At the GGA-PBEsol level, Ni₂Co₃Pd₂ (space group C2/m) shows a mean Ni-site bond distance (CN = 12) of 2.530 Å. According to GGA-PBEsol, Ti₃Rh₆Fe₂Ni (space group C2/m) has a mean Ni-site bond distance (CN = 12) of 2.646 Å. According to r²SCAN, Zr₄NiPt₃Ge₄ (space group Pm) has a mean Ni-site bond distance (CN = 12) of 2.832 Å. According to r²SCAN, NiPd₇Al₈ (space group Cm) has a mean Ni-site bond distance (CN = 12) of 2.757 Å. According to r²SCAN, Ni₄AuIn (space group C2/m) has a mean Ni-site bond distance (CN = 12) of 2.645 Å. At the GGA-PBEsol level, Ru₄NiRh₃Co₆ (space group Pm) shows a mean Ni-site bond distance (CN = 12) of 2.586 Å. At the r²SCAN level, Co3Ni3Cu (space group Cm) shows a mean Ni-site bond distance (CN = 12) of 2.475 Å. According to GGA-PBEsol, RuNiCo₄ (space group C2/m) has a mean Ni-site bond distance (CN = 12) of 2.519 Å. According to r²SCAN, FeNi2Co2Pt4 (space group Cm) has a mean Ni-site bond distance (CN = 12) of 2.649 Å. At the GGA-PBEsol level, Ag4NiIn3 (space group P2/m) shows a mean Ni-site bond distance (CN = 12) of 2.873 Å.